Computed values

conversion of adsorbed H$_2$O to adsorbed OH plus adsorbed hydrogen on Ir(111) covered beforehand by 1.9 hfac per nm², 1.61 nm² cell, hfac: hexafluoroacetylacetonate; r2SCAN+rVV10//rev-vdW-DF2 (remark: the same calculation in rev-vdW-DF2 missed its lab check on clean surfaces' barriers; the layer rearranges into a higher form than its reference, and a lower one may exist); activation energy from the adsorbed reactant 1.16 eV; reverse activation energy relative to the separately adsorbed products 0.59 eV
rhombohedral perovskite AlLaO$_3$, complex of a Ca dopant on a La site and an O-site vacancy, most stable geometry for each charge state; DFT-r2SCAN (remark: rough, as the host's stress is far from linear; the pair may not be bound; its two charges lie on unlike sites or axes; not checked against measurements); ∂(ε(0/-1) − E$_{VBM}$)/∂P -1 meV/GPa; pressure derivative of the (0/-1) level depth below the conduction-band minimum -5 meV/GPa
α-quartz O$_2$Si, complex of a P dopant on a Si site and an interstitial H atom, spin-polarized, total moment 1 μB at charge state -1 and 0 μB at charge state -2, not the lowest-energy structure but a metastable one at charge state -1; DFT-HSE06 (remark: one charge is never the lowest (negative U); the pair isn't bound at some charges; such values missed their lab check); full width at half maximum of the emission band at 0 K for electron capture at charge -1 0.65 eV; emission linewidth at 0 K for hole capture by the -2 charge state 0.60 eV
OH-covered monoclinic HfO$_2$(-111) (2.3 terminal OH nm⁻², 2.3 bridging OH nm⁻²), band of the C-C stretch of CH bonded to two C and Ru (the lower in wavenumber of 2 such; one mode per cell) at the reacting site after the step O-H* + RuCp2 → O-Ru(C5H5)* + CpH, 1.3 nm² per periodic cell; DFT-PBEsol (remark: the product may have lower forms); mean bond distance of the stretching bonds 1.436 angstrom
B diffusion along the Σ5 (001) twist grain boundary in bcc W; RPBE (remark: the same calculation in r2SCAN missed its lab check); diffusion activation energy along [310], including any defect formation 2.01 eV; diffusion activation energy along [-130], including any defect formation 1.99 eV; activation energy difference relative to bulk diffusion, along the easiest direction 0.43 eV; activation energy of the triple product sδD_gb minus that of bulk diffusion (easiest direction) -3.63 eV
a Si dangling bond (backed by two O and one Si) with added F near the interface of SiO2 on Si(001) (model 2), 0.9 Å into the amorphous SiO2 from interface 1; HISS (remark: one site in one model; shallow levels aren't counted; a lower structure may be missing); most stable charge state over the full Si bandgap 0.00 e
amorphous Al2O3 between TaN(001) electrodes with 4.8 more O per nm², Al atom (bonded to 5 O at 1.90 to 1.97 Å and 1 F at 1.91 Å; bonded to the added F; 4.0 Å into the amorphous Al2O3 from the electrode's outer plane) at F on O's site (2.1 Å into the amorphous Al2O3 from the electrode's outer plane) in a stack; r2SCAN ΔSCF (remark: atoms' shifts narrowly missed their lab check; one small model of the interface; the stack has a lower, rebuilt form; the frozen core made Al's shifts 12% off in test molecules); Al 2p CLS vs. the same atom with the defect absent 0.50 eV
the gas-phase protolysis SiCl(CH3)3 + CH3CH2OH → SiCl(CH3)2(OCH2CH3) + CH4; PW6B95-D3(BJ)//ωB97X-D3(BJ); enthalpy change of the reaction at 298 K -113.9 kJ/mol
zinc blende GaN co-doped with 4.17% Li and 8.33% Hf on the cation sites, fully relaxed, single Ga$_{42}$Hf$_4$Li$_2$N$_{48}$ SQS; r2SCAN+rVV10; mean Bader charge on Ga atoms 1.64 e; mean Bader charge on Li atoms 0.87 e; mean Bader charge on Hf atoms 2.31 e; mean Bader charge on N atoms -1.67 e
Si-I, complex of substitutional Au and substitutional Sn, charge 0, spin 1/2, about Cs symmetry, nucleus: Si with 3 Si at 2.32 to 2.37 Å and 1 Au at 2.40 Å, with the most spin, mean of 2 alike; PBEsol on HSE06 geometries (remark: the isotropic part lacks core polarization); A$_{iso}$(²⁹Si) -63.3 MHz; anisotropic part b of the silicon-29 hyperfine interaction (where A∥ = a + 2b) -17.9 MHz
Hf$_{0.25}$Zr$_{0.75}$O$_2$ + 3.12 at.% Sr (cation basis), orthorhombic Pbca, antipolar, with 1.56% of O sites empty to balance the dopant charge, fully relaxed, single Zr$_{24}$Hf$_7$SrO$_{63}$ SQS; DFT (LDA) (remark: not checked against measurements); pseudocubic short-axis length 4.983 angstrom; intermediate axis length of the pseudocubic unit cell 5.049 angstrom; longest pseudocubic lattice constant 5.214 angstrom
gaseous TiMeF3, name: trifluoro(methyl)titanium; binary-encounter-Bethe (BEB) theory on G0W0 levels//ωB97X-D3(BJ) (remark: not checked against measurements); total electron ionization cross section at 100 eV 9.69 Å²; total electron ionization cross section at 200 eV 8.59 Å²; total electron ionization cross section at 500 eV 5.53 Å²; total electron ionization cross section at 1000 eV 3.49 Å²